Simulation summary

* a-Al2O3 (7.2 OH/nm²), tetrakis(dimethylamido)titanium adsorbed, 1.11 nm² supercell: r2SCAN+rVV10 (remark: one patch of a glass that a learned potential made; the slab has a lower form) change in the cell's dipole moment on adsorption (positive if its positive end points outward) 0.61 e Å, zero-point correction to the adsorption energy 0.19 eV, harmonic entropy of adsorption (250 °C, 1 bar) -275 J/(mol K)
* clean Ru(0001), pivalic acid adsorbed, 1.01 nm² supercell: r2SCAN+rVV10 change in the cell's dipole moment on adsorption (positive if its positive end points outward) 0.57 e Å, change in work function on adsorption -1.03 eV, zero-point correction to the adsorption energy -0.01 eV, harmonic entropy of adsorption (250 °C, 1 bar) -177 J/(mol K)
* clean W(110), 1,3-diisopropylimidazol-2-ylidene adsorbed, 1.13 nm² supercell: r2SCAN+rVV10 change in the cell's dipole moment on adsorption (positive if its positive end points outward) 1.06 e Å, change in work function on adsorption -1.70 eV, zero-point correction to the adsorption energy -0.06 eV, harmonic entropy of adsorption (250 °C, 1 bar) -228 J/(mol K)
* NH2/NH-terminated amorphous Si3N4 (4.3 NH2/nm², 4.3 NH/nm²), tetrakis(dimethylamido)titanium adsorbed, 1.16 nm² supercell: r2SCAN+rVV10 (remark: one patch of a glass that a learned potential made; the slab has a lower form) change in the cell's dipole moment on adsorption (positive if its positive end points outward) 0.02 e Å, zero-point correction to the adsorption energy 0.03 eV, harmonic entropy of adsorption (250 °C, 1 bar) -199 J/(mol K)
* clean Mo(110), tetrakis(dimethylamido)hafnium adsorbed, 1.12 nm² supercell: r2SCAN+rVV10 change in the cell's dipole moment on adsorption (positive if its positive end points outward) 1.02 e Å, change in work function on adsorption -1.68 eV, zero-point correction to the adsorption energy 0.01 eV, harmonic entropy of adsorption (250 °C, 1 bar) -293 J/(mol K)
* a-SiO2 (4.1 OH/nm²), SnCl4 adsorbed, 1.45 nm² supercell: r2SCAN+rVV10 (remark: one patch of a glass that a learned potential made; the slab has a lower form) change in the cell's dipole moment on adsorption (positive if its positive end points outward) -0.04 e Å, zero-point correction to the adsorption energy 0.01 eV, harmonic entropy of adsorption (250 °C, 1 bar) -159 J/(mol K)
* amorphous HfO2 with 6.7 OH per nm², imidazole adsorbed, 1.19 nm² cell: r2SCAN+rVV10 (remark: one patch of a glass that a learned potential made) change in the cell's dipole moment on adsorption (positive if its positive end points outward) 0.20 e Å, zero-point correction to the adsorption energy 0.07 eV, harmonic entropy of adsorption (250 °C, 1 bar) -180 J/(mol K)
* model of the native oxide film on cobalt, wurtzite CoO(0001) with bridging OH at a surface density of 5.7 nm⁻², butanethiol adsorbed, 1.40 nm² supercell: r2SCAN+rVV10 (remark: includes a rearrangement of the surface) change in the cell's dipole moment on adsorption (positive if its positive end points outward) 0.17 e Å, zero-point correction to the adsorption energy 0.01 eV, harmonic entropy of adsorption (250 °C, 1 bar) -179 J/(mol K)